First-principles data

With LDA+U, we obtain for Zn2Hg2SSe3 in P3m1 (on the lattice of Cd2Hg2SSe3) a calculated band-gap energy of 0.00 eV.
With r2SCAN meta-GGA, we obtain for H4Pb2CuO4Cl2 in P4mm a R(589 nm) of 12.07 %, a refractive index at 589 nm of 2.065, an Im(ñ) at 589 nm of 0.002, a refractive index at 193 nm of 2.206 and an Im(ñ) at 193 nm of 1.263. In the lab, it shows a refractive index of 1.98 (diaboleite, single crystal).
Calculations on Ru5Ge in Cmmm with r2SCAN meta-GGA yield a D(E) averaged from about 0.2 eV below to about 0.2 eV above E_F of 1.015 states/eV per atom.
Calculations on BaCoC2O6 in R-3m (ferromagnetic (10-10) sheets with alternating magnetization) with HSE06 hybrid DFT yield a highest spin moment of any atom of 2.715 Bohr magnetons.
Calculations on Au9CuAg2 in Cmmm (external pressure of 4 GPa) with r2SCAN meta-GGA yield a D(E) averaged from about 0.4 eV below to about 0.4 eV above E_F of 0.256 states/eV per atom.
Calculations on MgVO2 in C2/m with PBEsol+SOC yield a total magnetic moment per atom of 0.00 μB/atom.
With DFT (PBEsol), we obtain for KNaTa2O6 in Amm2 (-1.5% biaxial strain in the (100) plane) (remark: doubtful) a minimum first-shell distance around K of 2.765 Å.
With r2SCAN+D3(BJ), we obtain for LaIBr in P21/m a D(E) averaged from about 0.2 eV below to about 0.2 eV above E_F of 0.665 states/eV per atom.